First-principles data

Within PBE+D3(BJ), Hf3PtS8 (space group #10) is found to have a mean distance from the Pt site to its 6 nearest neighbours of 2.426 Å.
Cu2PtWO6 (space group #148) (on the lattice of Cu2NiWO6) was studied in DFT-PBEsol, where its mean distance from the Pt site to its 6 nearest neighbours equals 1.995 Å.
Within rVV10, PtSSe (space group #8) is found to have a mean distance from the Pt site to its 6 nearest neighbours of 2.503 Å.
PtGe3SeSTe2 (space group #6) was studied in DFT-PBE, where its mean distance from the Pt site to its 6 nearest neighbours equals 2.728 Å.